crystal; case; method; remark; result
bare W(110) surface; "reaction HfCp(NMe2)3 → C11H22HfN3* + H* (by C-H scission; HfCp(NMe2)3 = (cyclopentadienyl)tris(dimethylamido)hafnium) at a full inhibitor layer of aniline (bound by aniline → C6H6N* + ½ H2; 2.7 per nm²), less one molecule per cell,, in-plane cell area 1.48 nm²"; r2SCAN+rVV10; "not checked against measurements; an unconfirmed saddle"; "transition-state energy (relative to the separated reactants) -1.05 eV; shift of the transition-state energy by the inhibitor (inhibited less uninhibited surface, each at its best site) 2.17 eV"
bare Ru(0001) surface; "reaction [C4H7O2]* + Ru(tmm)(CO)3 → [C4H7O2]Ru(tmm)(CO)2* + CO (Ru(tmm)(CO)3 = tricarbonyl(trimethylenemethane)ruthenium) at a full inhibitor layer of butanoic acid (bound by nPrCOOH → C4H7O2* + ½ H2; 6.3 per nm²), 1.57 nm² supercell, gas pressure 10 Pa"; transition-state theory on optB88-vdW//r2SCAN+rVV10; "not checked against measurements; from a constrained structure, not a true saddle; with estimated vibrations"; "Arrhenius activation energy of the reaction from the adsorbed state (250 °C) 5.55 eV; log10 of the rate constant of the reaction from the adsorbed state in s⁻¹ (250 °C) -41.0; log10 of the reaction probability per collision (250 °C) -55.2"
bare Cu(111) surface; "reaction AlH3(NMe3) → AlH2(NMe3)* + H* (AlH3(NMe3) = trihydrido(trimethylamine)aluminium) at a full inhibitor layer of aniline (bound by aniline → C6H6N* + ½ H2; 5.4 per nm²), 1.48 nm² supercell, gas pressure 10 Pa"; transition-state theory on optB88-vdW//r2SCAN+rVV10; "not checked against measurements; a lower path may exist; from a constrained structure, not a true saddle; with estimated vibrations"; log10 of the rate constant of the reaction from the adsorbed state in s⁻¹ (250 °C) -23.9
bare TiN(100); "reaction [C4H9S]* + GaMe3 → Me* + [C4H9S]GaMe2 (GaMe3 = trimethylgallium) at a full inhibitor layer of butanethiol (bound by BuSH → C4H9S* + ½ H2; 5.6 per nm²), less one molecule per cell,, 1.78 nm² cell"; rev-vdW-DF2//r2SCAN+rVV10; "not checked against measurements; from a constrained structure, not a true saddle; the products lie above the transition state; the reference layer relaxed to a lower form; the top may be a constrained point on the way into the layer"; transition-state energy (relative to the separated reactants) 0.75 eV
bare Pt(111) surface; "MoCl5 adsorbed on a full inhibitor layer of butylphosphonic acid (bound by BuPO3H2 → PC4H10O3* + ½ H2; 4.8 per nm²), 1.67 nm² supercell, gas pressure 10 Pa"; transition-state theory on optB88-vdW//r2SCAN+rVV10; "not checked against measurements; with estimated vibrations"; log10 of the equilibrium fractional coverage by the intact molecule, ignoring reactions (400 °C) -6.8
OH-terminated a-MoO3 (4.1 OH/nm²) as a model for molybdenum native oxide; Mo(C6H6)2 adsorbed, in-plane cell area 1.46 nm²; r2SCAN+rVV10; "not checked against measurements; a structure isn't fully relaxed; one patch of a glass that a learned potential made"; molecular adsorption energy (negative if bound) -2.46 eV
Si0.5Ge0.5(100)-(2×1) with the dangling bond of each dimer atom saturated by one H; reaction Ge-H* + MoO2Cl2 → Ge-(MoO2Cl2·H)*, in-plane cell area 1.22 nm²; optB88-vdW//r2SCAN+rVV10; "not checked against measurements; one random arrangement of the alloy"; reaction energy (from the separated reactants to the adsorbed products) -0.25 eV
bare Ir(111) surface; "MoO2Cl2 adsorbed on a full inhibitor layer of aniline (bound by aniline → aniline*; 1.3 per nm²), in-plane cell area 1.59 nm²"; transition-state theory on optB88-vdW//r2SCAN+rVV10; "not checked against measurements; with estimated vibrations"; "Arrhenius activation energy of molecular desorption (400 °C) 2.26 eV; log10 of the rate constant of molecular desorption in s⁻¹ (250 °C) -3.9; log10 of the rate constant of molecular desorption in s⁻¹ (400 °C) 1.0; log10 of the rate constant of molecular desorption in s⁻¹ (550 °C) 4.1"
amorphous Si3N4 surface with 4.3 NH2 nm⁻² and 4.3 NH nm⁻²; "reaction C2H2N3* + H2O → triazole + OH* at a full inhibitor layer of 1,2,4-triazole (bound by triazole + NH2* → C2H2N3* + NH3; 3.4 per nm²), in-plane cell area 1.16 nm²"; ωB97M-V//r2SCAN+rVV10; "r2SCAN+rVV10 missed its lab check on layers' densities and losses; its edge-sharing tetrahedra may be unusually reactive; one patch of a glass that a learned potential made; the slab has a lower form"; "reaction energy (from the separated reactants to the adsorbed products) -1.28 eV; reaction energy (from the separated reactants to the separated products) -0.19 eV; desorption energy of the gaseous product 1.08 eV"
Si(100)-(2×1), with one H on each dimer atom, carrying the product of Si-H* + Ru(cymene)(chd) → Si-Ru(cymene)(chd·H)*; reaction Ru(cymene)(chd·H)* + H2 → RuH(cymene)* + chd·H2, 1.18 nm² cell, gas at 10 Pa; transition-state theory on optB88-vdW//r2SCAN+rVV10; "not checked against measurements; a lower path may exist; the precursor's own reaction is doubtful; the saddle may be that of another motion"; "log10 of the net rate per site in s⁻¹, ignoring competing reactions (150 °C) -5.9; log10 of the net rate per site in s⁻¹, ignoring competing reactions (250 °C) -3.8; log10 of the net rate per site in s⁻¹, ignoring competing reactions (350 °C) -2.3; log10 of the net rate per site in s⁻¹, ignoring competing reactions (450 °C) -1.2"
La2O3(0001) (hexagonal, hydroxylated, 10.0 OH/nm²); "reaction O-H* + Hf(NMe2)4 → O-Hf(NMe2)3* + HNMe2 (Hf(NMe2)4 = tetrakis(dimethylamido)hafnium) at a full inhibitor layer of butanethiol (bound by BuSH + OH* → C4H9S* + H2O; 5.8 per nm²), less one molecule per cell,, in-plane cell area 1.20 nm²"; optB88-vdW//r2SCAN+rVV10; "not checked against measurements; from a constrained structure, not a true saddle; the slab has a lower form; the surface has many forms, and lower ones may exist"; "transition-state energy (relative to the separated reactants) 4.43 eV; activation barrier (from the adsorbed state) 5.44 eV; shift of the transition-state energy by the inhibitor (inhibited less uninhibited surface, each at its best site) 6.03 eV"
amorphous Al2O3 with 7.2 OH per nm²; "reaction MoCl5 → MoCl4* + Cl* at a full inhibitor layer of octylphosphonic acid (bound by OctPO3H2 → OctPO3H2*; 4.5 per nm²), 1.11 nm² cell, gas at 10 Pa"; transition-state theory on optB88-vdW//r2SCAN+rVV10; "not checked against measurements; from a constrained structure, not a true saddle; one patch of a glass that a learned potential made; the final products' energy is unknown; the reference layer relaxed to a lower form; the slab has a lower form; with estimated vibrations"; "log10 of the net rate per site in s⁻¹, ignoring competing reactions (250 °C) -45.2; log10 of the net rate per site in s⁻¹, ignoring competing reactions (400 °C) -35.6; log10 of the net rate per site in s⁻¹, ignoring competing reactions (550 °C) -29.6"
amorphous HfO2 with 6.7 OH per nm²; reaction O-H* + InCp → O-In* + CpH (InCp = (cyclopentadienyl)indium), 1.19 nm² cell, gas at 10 Pa; transition-state theory on optB88-vdW//r2SCAN+rVV10; "not checked against measurements; one patch of a glass that a learned potential made"; "Arrhenius activation energy of desorption of the gaseous product (250 °C) 0.38 eV; log10 of the rate constant of desorption of the gaseous product in s⁻¹ (250 °C) 12.4"
a-WO3 surface (4.1 OH nm⁻²) representing the native oxide of tungsten; "HfCl4 adsorbed on a full inhibitor layer of 3-hexyne (bound by hexyne + H* → C6H11*; 2.7 per nm²), less one molecule per cell,, 1.46 nm² supercell, gas pressure 10 Pa"; transition-state theory on rev-vdW-DF2//r2SCAN+rVV10; "not checked against measurements; one patch of a glass that a learned potential made; the adsorbed precursor has a lower state, perhaps behind a barrier; with estimated vibrations"; log10 of the equilibrium fractional coverage by the intact molecule, ignoring reactions (250 °C) -6.2
methylated amorphous SiO2 (a model of SiOCH), with 2.8 Si-CH3 and 1.4 OH per nm²; reaction O-H* + Mn(iPr-amd)2 → O-Mn(iPr-amd)* + HiPr-amd (Mn(iPr-amd)2 = bis(N,N'-diisopropylacetamidinato)manganese), 1.45 nm² cell, gas at 10 Pa; transition-state theory on HSE06-D3(BJ)//r2SCAN+rVV10; "not checked against measurements; an upper limit; one patch of a glass that a learned potential made; the slab may have a lower form"; "Arrhenius activation energy of desorption of the gaseous product (250 °C) 1.55 eV; log10 of the rate constant of desorption of the gaseous product in s⁻¹ (250 °C) 4.9"
bare Mo(110) surface; "reaction MoF6 → MoF4* + F* + F* at a full inhibitor layer of trimethoxy(propyl)silane (bound by Si(nPr)(OMe)3 → SiC5H13O2* + CH2O* + ½ H2; 2.0 per nm²), in-plane cell area 1.54 nm²"; r2SCAN+rVV10; "not checked against measurements; the inhibitors move aside, over an unknown barrier"; reaction energy (from the separated reactants to the adsorbed products) -3.80 eV